{"formula": "gas-phase ion-pair formation e⁻ + TiCl3(OMe) → TiCl3⁻ + OCH3⁺ (rearranged) + e⁻", "xc": "B2GP-PLYP-D3(BJ)//ωB97X-D3(BJ)", "remark": "not checked against measurements", "thermodynamic energy threshold E_thr at 0 K [eV]": 9.46}
{"formula": "dissociative electron capture by SbS yielding Sb⁻ + S in the gas phase", "xc": "PBE0-D3(BJ)//ωB97X-D3(BJ)", "remark": "not checked against measurements", "thermodynamic energy threshold E_thr at 0 K [eV]": 2.60}
{"formula": "the gas-phase dissociative electron attachment e⁻ + NbI5 → NbI4 + I⁻", "xc": "ωB97M-V//ωB97X-D3(BJ)", "remark": "not checked against measurements; far from the other functionals", "thermodynamic energy threshold E_thr at 0 K [eV]": -1.89}
{"formula": "electron-induced dipolar dissociation of gaseous YCl₂(NCO) into Cl⁻ and YCl(NCO)⁺", "xc": "PBE0-D3(BJ)//ωB97X-D3(BJ)", "remark": "not checked against measurements", "thermodynamic energy threshold E_thr at 0 K [eV]": 8.16}
{"formula": "gas-phase ion-pair formation e⁻ + CF3CH=CHCF3 → CF3CHCH⁻ + CF3⁺ + e⁻", "case": "parent molecule: (E)-1,1,1,4,4,4-hexafluoro-2-butene", "xc": "B2GP-PLYP-D3(BJ)//ωB97X-D3(BJ)", "remark": "not checked against measurements", "thermodynamic energy threshold E_thr at 0 K [eV]": 12.09}
{"formula": "the gas-phase dissociative ionization e⁻ + Ir(allyl)(CO) → Ir(CO)⁺ + allyl + 2 e⁻", "xc": "r²SCAN-D4//ωB97X-D3(BJ)", "remark": "not checked against measurements", "thermodynamic energy threshold E_thr at 0 K [eV]": 11.61}
{"formula": "the gas-phase dissociative ionization e⁻ + Y(EtCp)2 → Y(EtCp) + EtCp⁺ + 2 e⁻", "xc": "r²SCAN-D4//ωB97X-D3(BJ)", "remark": "not checked against measurements; a ground state's spin is unsure", "thermodynamic energy threshold E_thr at 0 K [eV]": 12.11}
{"formula": "gas-phase dissociative electron attachment e⁻ + ZnEtBr → ZnBr⁻ + C2H5", "xc": "PBE0-D3(BJ)//ωB97X-D3(BJ)", "remark": "not checked against measurements", "thermodynamic energy threshold E_thr at 0 K [eV]": 0.62}
{"formula": "electron-impact dissociative attachment of CoO(OH)₂ gas forming Co(OH)₂ and O⁻", "xc": "CCSD(T)//ωB97X-D3(BJ)", "remark": "not checked against measurements; some of this molecule's thresholds have a large triples correction", "thermodynamic energy threshold E_thr at 0 K [eV]": 1.22}
{"formula": "gas-phase dissociative ionization e⁻ + YH(OMe)2 → Y(OMe)2 + H⁺ + 2 e⁻", "xc": "ωB97M-V//ωB97X-D3(BJ)", "remark": "not checked against measurements", "thermodynamic energy threshold E_thr at 0 K [eV]": 16.49}
{"formula": "gas-phase ion-pair formation e⁻ + SnHEt2 → SnEt2⁺ + H⁻ + e⁻", "xc": "PBE0-D3(BJ)//ωB97X-D3(BJ)", "remark": "not checked against measurements", "thermodynamic energy threshold E_thr at 0 K [eV]": 8.64}
{"formula": "electron-impact dissociative attachment of GeOI₂ gas forming GeI₂ and O⁻", "xc": "B2GP-PLYP-D3(BJ)//ωB97X-D3(BJ)", "remark": "not checked against measurements", "thermodynamic energy threshold E_thr at 0 K [eV]": 2.22}
{"formula": "the gas-phase dissociative electron attachment e⁻ + ZrCp2Me2 → ZrCp2Me + CH3⁻", "xc": "B2GP-PLYP-D3(BJ)//ωB97X-D3(BJ)", "remark": "not checked against measurements", "thermodynamic energy threshold E_thr at 0 K [eV]": 2.68}
{"formula": "electron-induced dipolar dissociation of gaseous NbF₃ into F⁻ and NbF₂⁺", "xc": "ωB97M-V//ωB97X-D3(BJ)", "remark": "not checked against measurements; a ground state's spin is unsure", "thermodynamic energy threshold E_thr at 0 K [eV]": 10.31}
{"formula": "dissociative (e,2e) reaction of gas-phase HfF₄(OH₂) leading to neutral HfF₃(OH₂) and the F⁺ ion", "xc": "ωB97M-V//ωB97X-D3(BJ)", "remark": "not checked against measurements", "thermodynamic energy threshold E_thr at 0 K [eV]": 24.42}
{"formula": "e + Rh(PF₃)₄ → PF₃ + Rh(PF₃)₃+ + 2e (dissociative ionization, gas phase)", "xc": "ωB97M-V//ωB97X-D3(BJ)", "remark": "not checked against measurements", "thermodynamic energy threshold E_thr at 0 K [eV]": 8.53}
{"formula": "gas-phase dissociative ionization e⁻ + Co(iPr-amd) → Co + iPr-amd⁺ (rearranged) + 2 e⁻", "case": "iPr-amd: N,N'-diisopropylacetamidinato", "xc": "B2GP-PLYP-D3(BJ)//ωB97X-D3(BJ)", "remark": "not checked against measurements; spin-contaminated; an electronic state is unsure", "thermodynamic energy threshold E_thr at 0 K [eV]": 8.04}
{"formula": "the gas-phase dissociative ionization e⁻ + NiHBr → NiBr⁺ + H + 2 e⁻", "xc": "r²SCAN-D4//ωB97X-D3(BJ)", "remark": "not checked against measurements; a ground state's spin is unsure", "thermodynamic energy threshold E_thr at 0 K [eV]": 11.20}
{"formula": "electron-induced heterolytic cleavage AlH₂(CF₃) → AlH(CF₃)⁺ + H⁻ with isomerization of the cation in the gas phase", "xc": "CCSD(T)//ωB97X-D3(BJ)", "remark": "not checked against measurements", "thermodynamic energy threshold E_thr at 0 K [eV]": 8.93}
{"formula": "gas-phase dissociative electron attachment e⁻ + PH2(tBu) → PH2⁻ + tBu", "xc": "ωB97M-V//ωB97X-D3(BJ)", "remark": "not checked against measurements", "thermodynamic energy threshold E_thr at 0 K [eV]": 1.56}
{"formula": "electron-induced dipolar dissociation of gaseous SbCl₃(PH₃) into Cl⁻ and SbCl₂(PH₃)⁺", "xc": "CCSD(T)//ωB97X-D3(BJ)", "remark": "not checked against measurements", "thermodynamic energy threshold E_thr at 0 K [eV]": 6.64}
{"formula": "the gas-phase dissociative ionization e⁻ + CoOF → CoO⁺ + F + 2 e⁻", "xc": "r²SCAN-D4//ωB97X-D3(BJ)", "remark": "not checked against measurements", "thermodynamic energy threshold E_thr at 0 K [eV]": 13.86}
{"formula": "the gas-phase dissociative electron attachment e⁻ + TiOBr → TiBr + O⁻", "xc": "B2GP-PLYP-D3(BJ)//ωB97X-D3(BJ)", "remark": "not checked against measurements", "thermodynamic energy threshold E_thr at 0 K [eV]": 5.82}
{"formula": "the gas-phase dissociative ionization e⁻ + GeCl3(OEt) → GeCl2(OEt)⁺ + Cl + 2 e⁻", "xc": "ωB97M-V//ωB97X-D3(BJ)", "remark": "not checked against measurements", "thermodynamic energy threshold E_thr at 0 K [eV]": 11.79}